{"formula": "amorphous indium gallium zinc oxide with an atomic ratio of In:Ga:Zn = 1:3:2", "case": "In atom (bonded to 4 O and 1 H; to 5 O without the defect; 1.95 Å from the defect) at an O vacancy holding one H (charge +1; as H on metal; the missing O was bonded to 2 In and 1 Ga; nearest metals In at 1.9 Å, In at 2.1 Å, Ga at 2.8 Å, Zn at 3.3 Å and Ga at 3.4 Å)", "xc": "r2SCAN", "remark": "such values missed their lab check, which had only other elements; a learned potential made the glass", "C_Q(¹¹⁵In) [MHz]": 302, "quadrupolar asymmetry parameter ηQ": 0.85}
{"formula": "ruthenium (10-10) (clean starting surface, added oxygen coverage 4.4 nm⁻²)", "case": "recoil ejection of O from the surface, kick along the outward normal to the O atom, which has 3 O-Ru bonds to the surface and is outermost, 0.92 nm² cell at 0 K", "xc": "RPBE on r2SCAN geometries", "remark": "the same calculation in r2SCAN missed its lab check on differences between elements' cohesive energies", "unrelaxed binding energy of O (cost of removal as a neutral atom, all atoms fixed) [eV]": 5.55}
{"formula": "amorphous ZrO2 on amorphous Al2O3", "case": "Zr atom (bonded to 5 O at 1.98 to 2.14 Å; 2.2 Å from the defect's centre; 1.0 Å into the amorphous ZrO2 from the interface) at an O vacancy (charge +2; 0.1 Å into the amorphous Al2O3 from the interface) in a stack", "xc": "HSE06 ΔSCF", "remark": "atoms' shifts narrowly missed their lab check; one small model of the interface; includes a wider rearrangement of the stack; atoms move off their sites; the defect has rebonded away from its first site", "Zr 3d XPS peak shift toward higher binding energy from the average position inside the amorphous ZrO2 before the defect is introduced [eV]": 0.61}
{"formula": "4H-SiC", "sg": "P63mc", "case": "S on C's site next to a vacancy of Si, 4H polytype, charge 0, spin 1, on the hexagonal site of C and the hexagonal site of Si, about Cs symmetry, nucleus: S with 3 Si at 2.16 to 2.17 Å, part of the defect, 3.04 Å from the atom with the most spin", "xc": "r2SCAN on HSE06 geometries", "³³S nuclear quadrupole coupling constant [MHz]": 11.4, "Voronoi spin population of the atom [electrons]": 0.023}
{"formula": "BeTe (beryllium telluride)", "sg": "F-43m", "case": "cleavage fracture on (100) planes, cut between atomic planes 1.42 Å apart, with Be outermost on one side and Te on the other", "xc": "r2SCAN", "normal traction Tn at rigid opening δ = 1.05 Å [GPa]": 22.9, "normal traction Tn at rigid opening δ = 1.4 Å [GPa]": 17.9, "normal traction Tn at rigid opening δ = 1.9 Å [GPa]": 8.30, "normal traction Tn at rigid opening δ = 2.6 Å [GPa]": 2.67, "normal traction Tn at rigid opening δ = 3.6 Å [GPa]": 0.56}
{"formula": "bare bixbyite In2O3(111)", "case": "Cl atom (bonded to 2 In of the surface) of reacted SiCl4 (split into Cl3Si (on O) and Cl (on In)), coverage 0.56 per nm²", "xc": "PBEsol ΔSCF on r2SCAN+rVV10 geometries", "remark": "its lab check passed, but had no case like this; other products may be lower", "binding energy Eb of the chlorine 2p3/2 level with respect to the vacuum level of the surface without adsorbates (calibrated to one measured line) [eV]": 203.39}
{"formula": "gas-phase dissociative electron attachment e⁻ + Ta(OMe)3 → Ta(OMe)2⁻ + OCH3", "xc": "CCSD(T)//ωB97X-D3(BJ)", "remark": "not checked against measurements; a ground state's spin is unsure", "thermodynamic threshold (T = 0 K) [eV]": 4.50}
{"formula": "zinc-blende ZnS(110) with 1 ML of H2S (one per surface Zn), one-third dissociated into SH and H", "case": "band of the rock of SH2 bonded to Zn (mixed with the wag of SH2 bonded to Zn; 3 modes per cell) at the reacting site before the step S-H* + SiMe3(NMe2) → S-SiMe3* + HNMe2, 1.2 nm² cell", "xc": "rev-vdW-DF2", "intensity-weighted band center in the harmonic approximation [cm⁻¹]": 593}
{"formula": "an O vacancy near the interface of nitrided SiO2 on the polar faces of 4H-SiC", "case": "5.6 Å into the amorphous SiO2 from interface 1, the Si face, (0001), of 4H-SiC against nitrided SiO2, total charge 0, reaction: Si-Si + HF → Si-F + H-Si", "xc": "r2SCAN+rVV10 + transition-state theory with a kT/h prefactor", "remark": "one path at one site in one model; may include a change elsewhere in the stack; more than one step, with one saddle converged; not checked against measurements", "log10 of the reverse-reaction rate per second with zero-point vibrational energy correction, 125 °C": -37.4, "log10 of the reverse-reaction rate per second with zero-point vibrational energy correction, 400 °C": -16.6}
{"formula": "amorphous indium gallium zinc oxide with an atomic ratio of In:Ga:Zn = 1:4:1", "case": "O atom (bonded to 1 In, 1 Ga and 1 Zn at 1.79 to 2.09 Å), defect-free, quenched sample 7", "xc": "HSE06 on r2SCAN geometries", "remark": "such values missed their lab check; a learned potential made the glass", "¹⁷O quadrupolar coupling constant C_Q [MHz]": -5.17}
{"formula": "Ga7AlAs8", "sg": "F-43m", "case": "H on As's site, an ordered alloy, on the 16e site with 4 Ga neighbours at a mean 2.46 Å, with the pure elements as reservoirs", "xc": "HSE06", "remark": "not checked against measurements", "E_form (EF at midgap) [eV]": 3.35, "stable charge state q at midgap EF [e]": 0.00, "defect formation energy at the valence band maximum (q = +2) [eV]": 2.09, "defect formation energy at the valence band maximum (q = 0) [eV]": 3.35, "defect formation energy at the valence band maximum (q = -2) [eV]": 5.61}
{"formula": "cubic Y2O3", "sg": "Ia-3", "case": "defect pair of an Al-for-Y substitution and a Hf-for-Y substitution, charge 0, spin 1/2, on the Y site with 6 O at a mean 2.28 Å and the Y site with 6 O at a mean 2.28 Å, about C1 symmetry, nucleus: O with 4 Y at 2.23 to 2.31 Å, 4.09 Å from the atom with the most spin", "xc": "HSE06", "a_iso(¹⁷O) [MHz]": -21.4, "electron–nuclear dipolar coupling constant T for ¹⁷O (A∥ = A_iso + 2T) [MHz]": -4.15, "Voronoi spin population of the atom [electrons]": 0.076, "atomic s spin population ρs (PAW sphere) [electrons]": 0.002, "PAW-sphere p spin population of the atom [electrons]": 0.017}
{"formula": "gaseous SbCl2(NCO)", "case": "name: dichloro(isocyanato)antimony", "xc": "binary-encounter-Bethe (BEB) theory on G0W0 levels//ωB97X-D3(BJ)", "remark": "not checked against measurements", "electron-impact total ionization cross section (TICS) at 12 eV [Å²]": 0.210, "electron-impact total ionization cross section (TICS) at 15 eV [Å²]": 1.99, "electron-impact total ionization cross section (TICS) at 20 eV [Å²]": 5.46, "electron-impact total ionization cross section (TICS) at 30 eV [Å²]": 10.4, "electron-impact total ionization cross section (TICS) at 50 eV [Å²]": 14.4, "electron-impact total ionization cross section (TICS) at 70 eV [Å²]": 15.2}
{"formula": "adsorbed RuO4 on rutile TiO2(110) after chlorination to 2.6 terminal plus 2.6 bridging Cl per nm²", "case": "coverage 0.87 per nm², intact", "xc": "r2SCAN+rVV10", "remark": "not checked against measurements; depends on the slab's thickness", "energy of adsorption, negative when adsorption is favorable [eV]": -1.19}
{"formula": "amorphous InGaZnO4 (cooled at 270 K/ps)", "case": "O atom (bonded to 1 Ga and 3 Zn; to 1 Ga and 2 Zn without the defect; 3.19 Å from the defect) at an O vacancy with one H 4.0 Å away (charge +1; as H on metal; the missing O was bonded to 1 In and 2 Zn; the metals nearest to the vacant site are Zn at 1.8 Å, In at 2.2 Å, Zn at 2.3 Å, In at 2.8 Å and Ga at 3.1 Å)", "xc": "HSE06 on r2SCAN geometries", "remark": "such values missed their lab check; a learned potential made the glass; includes a lasting rearrangement of the glass", "¹⁷O quadrupolar coupling constant C_Q [MHz]": -3.91}
{"formula": "TiN (titanium nitride)", "sg": "Fm-3m", "case": "cleavage along a (100) plane doped with Zr at Ti sites, 2.79 Zr per nm² or 1 per 4 primitive cells of the plane, neutral cell, cut between atomic planes 2.12 Å apart, with Ti and N outermost on both sides, with Zr on the relaxed surface after cleaving", "xc": "r2SCAN", "vacuum work function (of the face with Zr) [eV]": 2.5}
{"formula": "oxygen vacancy (V_O) close to the interface between amorphous La2O3 and amorphous SiO2", "case": "0.3 Å into the amorphous SiO2 from interface 1, total charge +2, reaction: H in the O vacancy + H on a nearby anion → the vacancy + H2", "xc": "r2SCAN", "remark": "one path at one site in one model; the end was held apart, and is no minimum; a doubtful saddle; no saddle lies above both ends; not checked against measurements", "reverse barrier [eV]": 0.00}
{"formula": "alpha-Al2O3", "case": "defect pair of a Ca-for-Al substitution and a Ge-for-Al substitution, in its lowest form at each charge", "xc": "DD-r2SCAN", "remark": "not checked against measurements", "E(0/+) - E_VBM [eV]": 1.64, "pressure coefficient of the (+1/0) charge transition level with respect to the valence band edge [meV/GPa]": -4, "pressure dependence of the (+1/0) level depth below EC, d(EC − ET)/dP [meV/GPa]": 54}
{"formula": "Si-Si cleavage by F⁻(aq) in SiGe modeled as the Si(OH)3-Si(GeH3)3 cluster", "case": "3 further explicit waters, etchant at 1 mol/L, associative path", "xc": "LC-ωPBE-D3(BJ)/SMD//B3LYP-D4", "remark": "this method missed its lab check", "free energy of the product complex with respect to the isolated reactants at 25 °C [kJ mol⁻¹]": -55.2}
{"formula": "sphalerite-type CdTe", "case": "Bi-for-Te substitution", "xc": "r2SCAN+rVV10", "Bader charge of the Bi atom in charge state -1 [e]": -0.46}
{"formula": "Ti", "sg": "P63/mmc", "case": "La diffusion by exchange with a vacancy, on Ti's site, paired with a vacancy of Ti", "xc": "optB86b-vdW on r2SCAN geometries", "remark": "not checked against measurements", "migration barrier within the (001) plane [eV]": 1.19, "upper limit on the migration energy for diffusion in all three dimensions [eV]": 1.25, "maximum saddle-point energy of the dopant-moving jumps, with the lowest dopant–vacancy pair as zero [eV]": 1.19, "vacancy–solute binding energy, positive for attraction [eV]": 1.11}
{"formula": "2×1-reconstructed Ge(001), otherwise Cl-terminated", "case": "reaction SnCl4(g) → SnCl3* + Cl* (dissociative adsorption) at the two atoms of one dimer (bare Ge and bare Ge), 2.56 nm² cell", "xc": "r2SCAN+rVV10", "Sn–Ge distance for the bond formed in the reaction, in the product [angstrom]": 2.66, "Cl–Ge distance for the bond formed in the reaction, in the product [angstrom]": 2.16}
{"formula": "sinoite (Si2N2O)", "case": "Mn-for-Si substitution, charge -2, spin 5/2, about C1 symmetry, nucleus: Si with 1 O at 1.56 Å and 3 N at 1.75 Å, 3.13 Å from the atom with the most spin", "xc": "r2SCAN on HSE06 geometries", "remark": "the isotropic part lacks core polarization", "²⁹Si Fermi contact term [MHz]": -5.55, "b(²⁹Si) (A∥ = a + 2b) [MHz]": -0.50}
{"formula": "an extra O atom in amorphous Cu50Zr50", "case": "in one cell, at the most stable site, with nearby atoms Zr 2.18, Zr 2.23, Zr 2.28, Zr 2.34, Zr 2.36, Zr 2.49 Å away, without zero-point energy", "xc": "RPBE on rescaled r2SCAN geometries", "remark": "not checked against measurements; a learned potential made the glass", "energy change per atom on dissolving from triplet O2 gas into the most stable site [eV]": -4.96}
{"formula": "AlH(N(CH3)2) adsorbed on Al-terminated D023-ZrAl3(110)", "xc": "r2SCAN+rVV10//rev-vdW-DF2", "remark": "the same calculation in rev-vdW-DF2 missed its lab check", "formation energy taking Al(s), CH4(g), NH3(g) and H2(g) as the reference states [eV]": 0.47}
{"formula": "amorphous indium gallium zinc oxide with an atomic ratio of In:Ga:Zn = 2:1:3", "case": "In atom (bonded to 7 O; to 6 O without the defect; 3.71 Å from the defect) at an O vacancy holding one H (charge -1; as H on metal; the missing O was bonded to 1 Ga and 3 Zn; nearest metals Ga at 1.8 Å, Zn at 1.9 Å, Zn at 2.5 Å, Zn at 2.9 Å and Zn at 3.3 Å)", "xc": "r2SCAN", "remark": "such values missed their lab check, which had only other elements; a learned potential made the glass; it may ionize in a larger cell; metals trap two of the electrons, and in HSE06 such forms are almost never as stable as charge +1", "C_Q(¹¹⁵In) [MHz]": 166, "quadrupolar asymmetry parameter ηQ": 0.52}
{"formula": "the gas-phase protolysis RuF5 + HBr → RuBrF4 + HF", "xc": "transition-state theory with Eckart tunneling on CCSD(T)//ωB97X-D3(BJ)", "remark": "the same calculation in ωB97M-V missed its lab check on rates; in ωB97M-V at 300 °C it's limited by collisions, so only an upper bound; overstated, as the saddle lies below the reactants; its basis overbinds saddles with such heavy atoms, so the barrier is probably too low", "log₁₀ of the second-order rate constant (cm³ molecule⁻¹ s⁻¹) in the infinite-pressure limit at 100 °C": -9.5, "log₁₀ of the second-order rate constant (cm³ molecule⁻¹ s⁻¹) in the infinite-pressure limit at 200 °C": -9.5, "log₁₀ of the second-order rate constant (cm³ molecule⁻¹ s⁻¹) in the infinite-pressure limit at 300 °C": -9.5, "log₁₀ of the second-order rate constant (cm³ molecule⁻¹ s⁻¹) in the infinite-pressure limit at 400 °C": -9.5}
{"formula": "MgZnO2 (Pmc21) with Nb on 12.5% of the Mg sites (2.6×10²¹ cm⁻³)", "case": "ordered alloy, periodic array of neutral dopants, at the undoped r2SCAN lattice, no spin-orbit coupling", "xc": "LAK on r2SCAN geometries", "remark": "not checked against measurements", "percentage contribution of niobium to the conduction band minimum (CBM) [%]": 3.3, "CBM spin splitting (minority − majority) [eV]": 0.096}
{"formula": "Dy/Ta co-substituted rutile TiO2 (1 Dy and 1 Ta per 16 f.u., each replacing one Ti)", "case": "lowest arrangement found, stress-free, space group Cm, the ideal rutile cell's axes a ≤ b, single domain at 0 K and fixed strain", "xc": "LDA", "remark": "the same calculation in r2SCAN+rVV10 missed its lab check; the rutile cell can't hold a distortion that may lower it; functionals disagree on how polar it is; the cell is polar, so this may be a frozen ferroelectric's response; undoped rutile TiO2 comes out much too soft", "εr along b between E = −1 and +1 MV/cm": 184, "induced polarization along b at 1 MV/cm (stiffer sense) [μC cm⁻²]": 15.84, "stored energy density at 1 MV/cm along the b axis for the stiffer field polarity [J/cm³]": 6.66, "b-axis polarization induced by a 1 MV/cm field of the softer polarity [μC cm⁻²]": 16.62, "energy storage density at 1 MV/cm along b, in the softer direction [J/cm³]": 7.06}
{"formula": "NbSi2 (niobium silicide)", "sg": "P6222", "case": "unsupported nanowire of diameter 0.82 nm with its axis along [10-10], made, 30 atoms per repeat, as Nb10Si20", "xc": "r2SCAN", "remark": "not checked against measurements; magnetic here, unlike the bulk, perhaps spuriously", "energy ΔE above the bulk crystalline phase (T = 0 K) [eV/atom]": 0.903, "(E − E_bulk)/A at 0 K (A the nominal surface area) [J/m²]": 2.02}
{"formula": "c-BN", "case": "defect pair of an O-for-N substitution and a S-for-N substitution, charge +1, spin 1/2, about Cs symmetry, nucleus: B with 4 N at 1.55 to 1.58 Å, 2.3 Å from the atom with the most spin, mean of 2 alike", "xc": "HSE06", "remark": "this charge is never the stable one", "nuclear quadrupole coupling constant of ¹¹B [MHz]": -0.36, "electric field gradient asymmetry parameter": 0.28, "Voronoi spin population of the atom [electrons]": 0.024, "atomic s spin population ρs (PAW sphere) [electrons]": 0.002, "PAW-sphere p spin population of the atom [electrons]": 0.004}
{"formula": "reactant complex (RC) of the protolysis Ta(NH2)3F2(g) + NH3(g) → Ta(NH2)4F(g) + HF(g)", "case": "singlet", "xc": "ωB97X-D3(BJ)", "interatomic distance R(Ta-F) for the bond cleaved during the reaction [angstrom]": 1.94, "MBO(Ta–F) for the bond broken during the reaction": 0.89, "interatomic distance R(H-N) for the bond cleaved during the reaction [angstrom]": 1.02, "MBO(H–N) for the bond broken during the reaction": 0.96, "r(Ta–N) for the bond made in the reaction [angstrom]": 2.37, "Mayer bond order of the Ta–N bond formed in the reaction": 0.36}